We ran ωB97X-D3(BJ) on the reaction of BCl(NH₂)₂ with NH₃ to form B(NH₂)₃ and HCl in the gas phase and found that its ΔSr(T = 298 K, P = 1 bar) is 12.3 J/(mol K) and its zero-point energy correction to the reaction enthalpy is -10.5 kJ mol⁻¹.

We ran ωB97X-D3(BJ) on the gas-phase ligand exchange Cu(iPr-amd) + SiH2I2 → CuI + SiH2IN(C(CH3)(NCH(CH3)2))(CH(CH3)2) (iPr-amd: N,N'-diisopropylacetamidinate) and found that its ΔSr(T = 298 K, P = 1 bar) is -20.9 J/(mol K) and its zero-point energy correction to the reaction enthalpy is 7.4 kJ mol⁻¹.

We ran ωB97X-D3(BJ) on the gas-phase ligand-exchange reaction SiH₃I + AlH₃ → SiH₄ + AlH₂I and found that its ΔSr(T = 298 K, P = 1 bar) is -0.7 J/(mol K) and its zero-point energy correction to the reaction enthalpy is 3.4 kJ mol⁻¹.

When the gas-phase ligand-exchange reaction WH(O)₂Cl + SiH₄ → WH₂(O)₂ + SiH₃Cl is calculated with ωB97X-D3(BJ), the ΔSr(T = 298 K, P = 1 bar) is 6.9 J/(mol K) and the zero-point energy correction to the reaction enthalpy is 1.6 kJ mol⁻¹.

When the gas-phase silylation VCl4 + SiH4 → V(SiH3)Cl3 + HCl is calculated with ωB97X-D3(BJ), the ΔSr(T = 298 K, P = 1 bar) is 21.8 J/(mol K) and the zero-point energy correction to the reaction enthalpy is -3.3 kJ mol⁻¹.

We ran ωB97X-D3(BJ) on the vapour-phase ligand metathesis SiH(N(CH₃)₂)3 + Si₂H₆ → SiH₂(N(CH₃)₂)2 + CH₃N(CH₃)SiH₂SiH₃ and found that its ΔSr(T = 298 K, P = 1 bar) is 36.1 J/(mol K) and its zero-point energy correction to the reaction enthalpy is 1.8 kJ mol⁻¹.

We ran ωB97X-D3(BJ) on the gas-phase silylation WH2Cp2 + Si2Cl6 → WH(SiCl3)Cp2 + SiHCl3 and found that its ΔSr(T = 298 K, P = 1 bar) is -2.1 J/(mol K) and its zero-point energy correction to the reaction enthalpy is 3.6 kJ mol⁻¹.

When the gas-phase protolysis Sb(N(CH3)2)3 + HCl → Sb(N(CH3)2)2Cl + HN(CH3)2 is calculated with ωB97X-D3(BJ), the ΔSr(T = 298 K, P = 1 bar) is 37.5 J/(mol K) and the zero-point energy correction to the reaction enthalpy is 13.8 kJ mol⁻¹.